Relaxed structures from a DFT study of N on C's site at the 90° Shockley partial in C (Fd-3m)

They can include metastable forms and reference structures, such as a clean host or a free molecule. Learned potentials proposed many of the starting structures, and made any amorphous part.

The defect in the dipole's cell (C575N, charge -1), relaxed in r2SCAN:
576
Lattice="12.3639 -12.4029 0.0097 13.8274 12.4029 -0.0127 0 0 10.0687" pbc="T T T"
C 12.92 -10.569 0.017
C 14.333 -10.037 0.019
C 9.908 -8.525 0.012
C 14.276 -8.493 0.014
C 11.36 -7.993 0.012
C 15.7 -7.961 0.012
C 6.919 -6.464 0.01
C 11.339 -6.441 0.009
C 15.689 -6.436 0.011
C 12.799 -5.925 0.009
C 17.131 -5.932 0.009
C 12.821 -4.38 0.007
C 17.15 -4.414 0.017
C 14.289 -3.873 0.005
C 18.599 -3.939 0.042
C 5.401 -3.848 0.003
C 9.898 -3.843 0.004
C 22.833 -2.422 0.009
C 9.962 -2.289 0.006
C 2.358 -1.814 0.017
C 11.481 -1.79 0.003
C 2.192 -0.247 0.034
C 11.633 -0.245 0.014
C 0.703 0.264 0.017
C 4.979 0.316 0.048
C 13.12 0.259 -0.002
C 13.258 1.805 0.002
C 22.365 1.759 0.006
C 4.832 1.891 0.01
C 8.999 1.927 0.02
C 19.258 2.225 0.026
C 14.749 2.312 -0.004
C 23.804 2.328 0.004
C 10.433 2.375 0.007
C 19.267 3.812 0.011
C 10.488 3.9 0.008
C 14.819 3.858 -0.001
C 20.755 4.349 0.003
C 7.636 4.434 0
C 11.935 4.394 0.004
C 16.304 4.364 -0.003
C 7.645 5.931 0.015
C 11.957 5.926 0.005
C 16.319 5.922 -0.001
C 9.085 6.429 0.022
C 13.401 6.44 0.001
C 17.789 6.443 0.001
C 9.083 7.939 0.037
C 13.383 7.982 0.001
C 17.767 8.009 -0.002
C 10.506 8.46 0.006
C 14.82 8.506 -0.001
C 14.755 10.053 -0.001
C 11.858 10.542 -0.005
C 18.633 -2.399 0.065
C 20.08 -1.939 0.13
C 8.777 0.446 0.174
C 20.402 -0.459 0.41
C 7.273 0.456 0.845
C 21.894 -0.448 1.09
C 6.947 1.942 1.142
C 7.662 -3.814 1.233
C 7.674 -2.233 1.203
C 9.264 -1.741 1.248
C 13.803 -0.264 1.249
C 18.101 -0.32 1.223
C 15.301 0.24 1.231
C 24.735 0.245 1.249
C 15.452 1.784 1.246
C 16.981 2.276 1.245
C 5.482 4.457 1.237
C 10.745 -10.588 1.271
C 12.171 -10.052 1.274
C 12.105 -8.505 1.271
C 16.424 -8.47 1.265
C 9.146 -8.028 1.27
C 13.543 -7.982 1.271
C 9.128 -6.451 1.265
C 13.525 -6.44 1.269
C 17.843 -6.442 1.263
C 19.288 -5.963 1.278
C 6.179 -5.939 1.268
C 10.602 -5.927 1.268
C 14.971 -5.925 1.268
C 19.293 -4.464 1.293
C 10.619 -4.366 1.266
C 14.993 -4.391 1.265
C 6.17 -4.348 1.259
C 20.724 -3.971 1.324
C 12.104 -3.861 1.265
C 16.445 -3.895 1.268
C 16.507 -2.357 1.259
C 3.128 -2.321 1.276
C 12.174 -2.314 1.263
C 17.96 -1.883 1.276
C 22.12 -1.944 1.267
C 4.588 -1.761 1.284
C 13.666 -1.808 1.256
C 4.434 -0.199 1.345
C 9.517 -0.191 1.311
C 2.889 0.293 1.306
C 10.976 0.282 1.281
C 19.903 1.696 1.329
C 11.104 1.831 1.268
C 2.711 1.855 1.271
C 21.533 2.218 1.269
C 12.569 2.329 1.263
C 4.099 2.403 1.262
C 8.329 2.471 1.253
C 17.033 3.836 1.252
C 21.491 3.817 1.26
C 12.639 3.871 1.262
C 8.35 3.954 1.266
C 18.529 4.338 1.269
C 9.788 4.422 1.268
C 14.105 4.38 1.258
C 9.803 5.933 1.276
C 14.126 5.925 1.259
C 18.533 5.923 1.261
C 11.239 6.439 1.267
C 15.586 6.443 1.257
C 11.227 7.965 1.268
C 15.565 7.996 1.258
C 12.65 8.492 1.261
C 17.02 8.528 1.258
C 12.591 10.033 1.256
C 14.001 10.567 1.257
C 13.85 12.137 1.256
C 20.723 -2.473 1.361
C 19.554 0.157 1.464
C 7.371 -0.159 2.318
C 22.487 0.197 2.445
C 6.205 2.47 2.439
C 12.923 -10.568 2.533
C 14.334 -10.035 2.536
C 9.904 -8.529 2.527
C 14.276 -8.494 2.531
C 11.358 -7.996 2.528
C 15.7 -7.968 2.528
C 6.918 -6.465 2.526
C 11.338 -6.443 2.526
C 15.687 -6.442 2.527
C 8.391 -5.925 2.52
C 12.798 -5.926 2.526
C 17.124 -5.938 2.524
C 12.82 -4.381 2.523
C 17.137 -4.427 2.528
C 8.396 -4.34 2.511
C 18.576 -3.96 2.535
C 14.285 -3.873 2.522
C 5.433 -3.818 2.523
C 9.892 -3.837 2.524
C 18.592 -2.472 2.521
C 22.824 -2.405 2.533
C 9.944 -2.278 2.527
C 14.352 -2.331 2.514
C 5.39 -2.22 2.515
C 2.35 -1.816 2.53
C 11.47 -1.787 2.527
C 15.816 -1.834 2.51
C 7.021 -1.699 2.451
C 15.947 -0.282 2.495
C 24.033 -0.294 2.484
C 2.187 -0.246 2.54
C 11.624 -0.243 2.542
C 17.406 0.194 2.461
C 0.707 0.264 2.523
C 13.121 0.261 2.524
C 17.658 1.744 2.525
C 13.26 1.806 2.518
C 22.334 1.76 2.502
C 4.808 1.942 2.529
C 8.968 1.876 2.52
C 14.751 2.314 2.511
C 23.794 2.319 2.511
C 10.418 2.352 2.526
C 19.262 3.814 2.547
C 10.48 3.889 2.525
C 14.82 3.861 2.513
C 6.203 3.966 2.478
C 20.754 4.347 2.523
C 11.932 4.388 2.522
C 16.305 4.37 2.511
C 7.634 4.453 2.517
C 11.954 5.922 2.523
C 16.321 5.928 2.513
C 7.64 5.952 2.531
C 9.083 6.436 2.539
C 13.4 6.439 2.519
C 17.796 6.45 2.517
C 13.381 7.981 2.519
C 17.778 8.027 2.514
C 10.5 8.468 2.531
C 14.818 8.504 2.517
C 14.751 10.051 2.515
C 11.848 10.546 2.512
C 19.976 -1.945 2.647
C 8.824 0.316 2.554
C 19.248 2.233 2.576
C 9.079 7.941 2.554
C 5.028 0.445 2.7
C 19.647 -0.457 2.936
C 6.521 0.453 3.378
C 18.147 -0.441 3.594
C 17.926 -1.928 3.726
C 21.94 -0.318 3.741
C 6.849 1.932 3.674
C 10.737 -10.59 3.784
C 12.168 -10.054 3.789
C 12.103 -8.507 3.788
C 16.423 -8.463 3.792
C 9.156 -8.01 3.786
C 13.541 -7.983 3.788
C 9.136 -6.444 3.781
C 13.524 -6.442 3.786
C 17.844 -6.435 3.782
C 6.178 -5.94 3.785
C 10.605 -5.923 3.783
C 14.969 -5.927 3.785
C 19.284 -5.943 3.798
C 6.17 -4.351 3.779
C 10.621 -4.366 3.782
C 14.99 -4.396 3.782
C 19.287 -4.438 3.809
C 20.722 -3.955 3.827
C 12.105 -3.86 3.781
C 16.435 -3.9 3.781
C 7.658 -3.815 3.769
C 16.488 -2.375 3.768
C 3.118 -2.33 3.782
C 12.172 -2.314 3.777
C 7.667 -2.23 3.752
C 22.085 -1.894 3.784
C 4.557 -1.762 3.78
C 13.655 -1.809 3.771
C 9.226 -1.741 3.808
C 13.801 -0.261 3.774
C 4.286 -0.192 3.842
C 15.287 0.247 3.759
C 24.728 0.245 3.756
C 2.839 0.287 3.808
C 10.927 0.288 3.816
C 11.096 1.831 3.788
C 15.443 1.793 3.77
C 2.706 1.859 3.789
C 12.568 2.327 3.779
C 16.963 2.304 3.764
C 21.58 2.29 3.791
C 4.099 2.42 3.789
C 8.292 2.394 3.763
C 17.024 3.85 3.77
C 21.523 3.848 3.78
C 8.33 3.924 3.774
C 12.638 3.87 3.779
C 9.777 4.407 3.783
C 14.105 4.379 3.775
C 18.524 4.351 3.787
C 5.484 4.457 3.757
C 9.794 5.926 3.79
C 14.126 5.924 3.776
C 18.532 5.928 3.779
C 11.235 6.433 3.783
C 15.585 6.44 3.775
C 11.222 7.96 3.783
C 15.564 7.992 3.774
C 12.647 8.492 3.777
C 17.016 8.523 3.773
C 12.587 10.036 3.774
C 14.001 10.568 3.773
C 13.854 12.137 3.763
C 20.71 -2.449 3.858
C 9.372 -0.196 3.857
C 20.125 1.723 3.854
C 20.49 0.176 3.988
C 6.428 -0.178 4.832
C 17.543 0.236 4.94
C 9.908 -8.524 5.047
C 14.276 -8.491 5.049
C 11.36 -7.993 5.047
C 15.701 -7.958 5.046
C 6.92 -6.462 5.045
C 11.339 -6.441 5.044
C 15.69 -6.431 5.045
C 8.394 -5.927 5.038
C 12.799 -5.925 5.044
C 17.131 -5.921 5.042
C 12.821 -4.38 5.042
C 17.15 -4.399 5.048
C 8.401 -4.349 5.027
C 14.286 -3.871 5.038
C 5.401 -3.848 5.038
C 9.898 -3.843 5.039
C 18.603 -2.359 5.029
C 22.813 -2.42 5.043
C 5.342 -2.292 5.029
C 9.962 -2.288 5.041
C 14.34 -2.331 5.021
C 11.479 -1.79 5.038
C 15.805 -1.832 5.017
C 6.797 -1.725 4.963
C 15.989 -0.282 4.988
C 24.079 -0.288 5.017
C 11.632 -0.245 5.049
C 22.632 0.189 4.983
C 13.118 0.259 5.033
C 13.257 1.806 5.036
C 17.698 1.767 4.986
C 22.365 1.761 5.042
C 4.833 1.893 5.044
C 14.747 2.315 5.03
C 23.803 2.328 5.039
C 10.433 2.376 5.042
C 6.207 2.451 4.971
C 19.269 3.816 5.047
C 10.488 3.901 5.042
C 14.818 3.86 5.033
C 6.198 3.958 5.006
C 7.63 4.448 5.031
C 11.935 4.395 5.038
C 16.303 4.367 5.033
C 20.756 4.353 5.039
C 11.956 5.926 5.04
C 16.319 5.923 5.034
C 7.636 5.955 5.043
C 13.401 6.441 5.036
C 17.789 6.443 5.036
C 13.382 7.982 5.035
C 17.768 8.009 5.032
C 10.497 8.463 5.039
C 14.82 8.506 5.034
C 14.754 10.053 5.034
C 11.846 10.543 5.03
C 12.92 -10.568 5.052
C 14.333 -10.036 5.053
C 18.587 -3.9 5.065
C 2.358 -1.814 5.051
C 2.192 -0.246 5.069
C 0.703 0.265 5.052
C 4.979 0.317 5.083
C 8.999 1.928 5.054
C 19.257 2.235 5.062
C 9.078 6.439 5.052
C 9.071 7.947 5.066
C 20.054 -1.933 5.152
C 8.777 0.446 5.209
C 20.391 -0.457 5.443
C 7.274 0.458 5.879
C 17.849 -1.746 6.064
C 21.884 -0.448 6.125
C 7.675 -2.233 6.238
C 18.066 -0.31 6.216
C 6.947 1.944 6.176
C 10.745 -10.588 6.305
C 12.171 -10.051 6.308
C 12.106 -8.505 6.306
C 16.425 -8.467 6.299
C 9.146 -8.026 6.304
C 13.544 -7.98 6.306
C 9.129 -6.45 6.3
C 13.527 -6.438 6.303
C 17.843 -6.433 6.297
C 6.18 -5.938 6.303
C 10.603 -5.926 6.302
C 14.975 -5.919 6.302
C 19.281 -5.943 6.315
C 10.62 -4.365 6.301
C 15.003 -4.383 6.3
C 19.284 -4.432 6.332
C 6.17 -4.348 6.294
C 12.106 -3.86 6.3
C 16.461 -3.874 6.303
C 7.663 -3.814 6.268
C 3.128 -2.321 6.31
C 12.175 -2.314 6.3
C 16.521 -2.325 6.265
C 22.094 -1.945 6.307
C 4.588 -1.761 6.318
C 13.666 -1.809 6.29
C 9.265 -1.74 6.283
C 13.803 -0.264 6.284
C 9.518 -0.191 6.346
C 15.297 0.242 6.264
C 24.734 0.245 6.284
C 2.889 0.293 6.34
C 10.977 0.281 6.316
C 11.105 1.831 6.303
C 15.453 1.784 6.281
C 2.711 1.856 6.305
C 21.533 2.222 6.303
C 12.57 2.328 6.298
C 16.981 2.28 6.278
C 4.1 2.405 6.296
C 8.328 2.475 6.285
C 17.033 3.837 6.29
C 21.494 3.819 6.295
C 12.639 3.871 6.297
C 8.347 3.96 6.297
C 18.53 4.339 6.305
C 9.786 4.425 6.3
C 14.105 4.379 6.293
C 5.482 4.463 6.271
C 9.8 5.936 6.307
C 14.126 5.925 6.294
C 18.534 5.923 6.297
C 11.237 6.44 6.3
C 15.586 6.442 6.293
C 11.222 7.966 6.3
C 15.565 7.995 6.293
C 12.647 8.493 6.294
C 17.02 8.528 6.293
C 12.586 10.033 6.289
C 13.998 10.567 6.291
C 13.849 12.138 6.29
C 20.715 -3.967 6.356
C 20.683 -2.48 6.396
C 4.435 -0.199 6.379
C 19.905 1.692 6.365
C 19.534 0.148 6.495
C 7.371 -0.159 7.352
C 8.397 -4.34 7.545
C 14.368 -2.33 7.547
C 5.39 -2.22 7.55
C 15.839 -1.834 7.538
C 7.021 -1.698 7.485
C 15.951 -0.286 7.525
C 24.03 -0.295 7.517
C 17.402 0.18 7.485
C 22.484 0.196 7.477
C 22.333 1.759 7.536
C 14.753 2.311 7.546
C 23.794 2.319 7.545
C 6.206 2.47 7.473
C 14.821 3.858 7.55
C 6.203 3.966 7.511
C 16.307 4.365 7.549
C 7.634 4.453 7.548
C 16.322 5.925 7.55
C 17.778 8.026 7.549
C 14.751 10.051 7.548
C 11.845 10.546 7.543
C 12.923 -10.568 7.567
C 14.335 -10.034 7.57
C 9.904 -8.529 7.561
C 14.277 -8.492 7.565
C 11.359 -7.996 7.562
C 15.702 -7.965 7.562
C 6.919 -6.465 7.561
C 11.339 -6.442 7.561
C 15.692 -6.436 7.562
C 8.392 -5.924 7.555
C 12.8 -5.925 7.56
C 17.132 -5.93 7.56
C 12.823 -4.38 7.558
C 17.149 -4.412 7.569
C 18.603 -3.976 7.636
C 14.291 -3.871 7.555
C 5.433 -3.819 7.557
C 9.893 -3.836 7.559
C 22.82 -2.407 7.567
C 9.946 -2.278 7.564
C 2.35 -1.816 7.564
C 11.475 -1.787 7.564
C 2.187 -0.246 7.574
C 11.627 -0.244 7.578
C 0.708 0.265 7.557
C 8.825 0.317 7.588
C 13.124 0.26 7.559
C 17.658 1.729 7.56
C 13.261 1.805 7.554
C 4.808 1.942 7.562
C 8.968 1.877 7.553
C 19.251 2.229 7.609
C 10.418 2.353 7.559
C 19.264 3.811 7.581
C 10.48 3.89 7.558
C 20.755 4.347 7.558
C 11.932 4.388 7.556
C 11.954 5.922 7.556
C 7.641 5.951 7.566
C 9.083 6.435 7.572
C 13.4 6.438 7.553
C 17.797 6.449 7.552
C 9.079 7.94 7.589
C 13.381 7.98 7.552
C 10.499 8.466 7.564
C 14.818 8.504 7.55
C 19.959 -1.988 7.731
C 5.028 0.445 7.734
N 18.701 -2.601 7.836
C 19.619 -0.484 7.97
C 6.521 0.452 8.412
C 18.153 -0.475 8.614
C 6.85 1.932 8.707
C 10.737 -10.591 8.818
C 12.168 -10.054 8.823
C 12.104 -8.507 8.822
C 16.423 -8.465 8.826
C 9.156 -8.012 8.821
C 13.542 -7.983 8.823
C 9.135 -6.445 8.815
C 13.525 -6.442 8.82
C 17.848 -6.443 8.819
C 19.297 -5.975 8.848
C 6.178 -5.941 8.819
C 10.606 -5.923 8.818
C 14.97 -5.927 8.819
C 6.17 -4.351 8.813
C 10.622 -4.366 8.816
C 14.992 -4.397 8.817
C 12.108 -3.86 8.815
C 16.441 -3.906 8.82
C 7.658 -3.815 8.803
C 16.507 -2.39 8.803
C 3.118 -2.33 8.816
C 12.181 -2.315 8.815
C 7.667 -2.23 8.786
C 17.956 -1.972 8.841
C 22.103 -1.898 8.827
C 4.556 -1.762 8.814
C 13.674 -1.808 8.807
C 9.226 -1.741 8.842
C 13.808 -0.263 8.811
C 21.939 -0.323 8.774
C 15.296 0.24 8.794
C 24.729 0.245 8.789
C 2.839 0.287 8.842
C 11.096 1.831 8.822
C 15.447 1.786 8.807
C 2.706 1.859 8.822
C 12.568 2.326 8.813
C 16.965 2.283 8.802
C 21.579 2.286 8.824
C 4.099 2.419 8.823
C 8.293 2.392 8.795
C 17.028 3.84 8.809
C 21.522 3.845 8.814
C 8.331 3.92 8.807
C 12.638 3.87 8.813
C 18.525 4.347 8.822
C 9.778 4.405 8.817
C 14.105 4.378 8.809
C 5.485 4.452 8.792
C 9.796 5.924 8.824
C 14.126 5.923 8.81
C 18.531 5.926 8.814
C 11.237 6.432 8.816
C 15.586 6.439 8.809
C 11.225 7.958 8.816
C 15.563 7.992 8.808
C 12.648 8.491 8.81
C 17.015 8.523 8.807
C 12.59 10.035 8.806
C 14.002 10.568 8.805
C 13.855 12.137 8.796
C 19.309 -4.491 8.869
C 20.737 -3.971 8.872
C 20.741 -2.458 8.912
C 4.286 -0.192 8.876
C 9.372 -0.195 8.891
C 10.928 0.288 8.85
C 20.124 1.715 8.884
C 20.484 0.161 9.015
C 6.428 -0.179 9.866
C 6.796 -1.725 9.997
C 16.002 -0.295 10.026
C 24.082 -0.288 10.049
C 17.557 0.181 9.98
C 22.634 0.189 10.014
C 17.701 1.733 10.032
C 6.207 2.448 10.006
C 6.199 3.952 10.042
C 8.393 -5.928 10.072
C 8.401 -4.35 10.061
C 5.341 -2.292 10.063
C 14.363 -2.33 10.066
C 15.84 -1.837 10.057
